crystal & space group & functional & result & experiment \\
\hline
spinel CdIn2O4 & Fd-3m & optB86b-vdW & a-axis length 9.241 Å & a = 9.166 Å (spinel, powder) \\
Heusler Pd2TiIn & - & HSEsol & formation enthalpy -0.72 eV/atom & - \\